Simulation summary

formula; system; method; remark; lowest resonant phonon-scattering frequency (sharp or broad, from the scattering phase shifts) [THz]
4H-CSi; chlorine replacing carbon (ClC), 4H polytype, hexagonal (h) C site, charge +3; PBEsol (partly with r2SCAN force constants) + T-matrix; "not checked against measurements; the defect's scattering is probably a little low; a charged defect's resonance can depend on the cell's size; from a small supercell, whose images affect the defect strongly"; 6.5
MgO; erbium replacing magnesium (ErMg), charge +1; r2SCAN + T-matrix; "not checked against measurements; the defect's scattering is probably a little low; a charged defect's resonance can depend on the cell's size"; 4.0
alpha-Al2O3; gadolinium replacing aluminum (GdAl), neutral; HSE06 (partly with r2SCAN force constants) + T-matrix; not checked against measurements; 2.9